Task: estimate the r2SCAN meta-GGA result for orthorhombic intermetallic MgZr₃ (Pmmn) (remark: doubtful).
Answer: electron-phonon coupling constant λ 0.478 and electrons' mean free path at 300 K 2.445 nm